SiH3SiHSiH3 adsorbed on Ru/Si-terminated CsCl-type RuSi(110) precovered with 1.2 dmbd per nm², 1.7 nm² cell, dmbd: 2,3-dimethylbutadiene by r2SCAN+rVV10//rev-vdW-DF2 (remark: the same calculation in rev-vdW-DF2 missed its lab check on clean surfaces; a bond is so stretched that an adsorbate may be little more than its pieces; an adsorbed state may be short-lived) => formation energy (against SiH4(g) and H2(g)) -2.88 eV
CH2/Mo(111) adsorption system by optB88-vdW//rev-vdW-DF2 (remark: the same calculation in rev-vdW-DF2 missed its lab check) => formation energy (against CH4(g) and H2(g)) 0.51 eV
one N atom replacing one O atom in amorphous In-Ga oxide (In:Ga atomic ratio 1:2), at an O site originally bonded to Ga at 1.85 Å, In at 2.12 Å, In at 2.19 Å, Ga at 2.21 Å, Fermi level at the conduction band minimum, against ½N2 and ½O2 by DFT-HSE06 (remark: a learned potential made the glass; not checked against measurements, and a related check on crystals missed; a single hole may be bound too weakly; one site in one model; a lower form of another sort isn't counted) => formation energy (charge 0) 5.70 eV
interstitial Cl in amorphous In-Zn oxide (In:Zn = 5:1), at a site where it rests at charge -1 as a chloride ion, with Cl bonded to In at 2.45 Å, In at 2.56 Å, Fermi level at the conduction band minimum, against ½Cl2 by HISS (remark: a learned potential made the glass; not checked against measurements; one site in one model) => formation energy (charge -1) -0.97 eV
CHCHCHC adsorbed on Si-terminated tetragonal MoSi2(112) by optB88-vdW//rev-vdW-DF2 (remark: the same calculation in rev-vdW-DF2 missed its lab check) => formation energy (against CH4(g) and H2(g)) 4.28 eV
cyclo[CH(SiI)CHCHCHCH] adsorbate on the Si-terminated (112) facet of tetragonal WSi2 by r2SCAN+rVV10//rev-vdW-DF2 (remark: the same calculation in rev-vdW-DF2 missed its lab check) => formation energy (against HI(g), SiH4(g), CH4(g) and H2(g)) 3.79 eV
CH3C(C)CH3/Ni(111) adsorption system by RPBE//rev-vdW-DF2 (remark: the same calculation in rev-vdW-DF2 missed its lab check) => formation energy (against CH4(g) and H2(g)) 4.18 eV
CH2CHCHCH on the Si-terminated (111) surface of C54-phase TiSi2 by r2SCAN+rVV10//rev-vdW-DF2 (remark: the same calculation in rev-vdW-DF2 missed its lab check; the surface itself rearranges) => formation energy (against CH4(g) and H2(g)) 4.36 eV
adsorbed Ru(CH2C(CH)CH2) on Ru(0001) by optB88-vdW//rev-vdW-DF2 (remark: the same calculation in rev-vdW-DF2 missed its lab check) => formation energy (against Ru(s), CH4(g) and H2(g)) 3.97 eV
Cl on O's site in amorphous InGaZnO4, at an O site originally bonded to Zn at 1.97 Å, Ga at 2.01 Å, In at 2.11 Å, In at 2.54 Å, Fermi level at the conduction band minimum, against ½Cl2 and ½O2 by HSE06 (relaxed in HSE06) (remark: a learned potential made the glass; not checked against measurements; one site in one model) => formation energy (charge +1) 1.63 eV
F_i defect in amorphous In-Ga-Zn oxide, cation ratio In:Ga:Zn = 4:1:1, fluoride bridging three In atoms when the charge is -1, In–F bonds 2.16 Å, 2.26 Å and 2.38 Å long, EF at the conduction band bottom, F chemical potential taken from ½F2 by HSE06 (relaxed in HSE06) (remark: a learned potential made the glass; not checked against measurements; one site in one model) => formation energy (charge -1) -2.74 eV
Cp adsorbed on Si-terminated CoSi2(111) precovered with 16.1 Si per nm², periodic surface cell of 1.12 square nanometres by r2SCAN+rVV10//rev-vdW-DF2 (remark: the same calculation in rev-vdW-DF2 missed its lab check on clean surfaces) => formation energy (against CH4(g) and H2(g)) 5.62 eV, change in adsorption energy from the clean surface (positive if weaker) -0.28 eV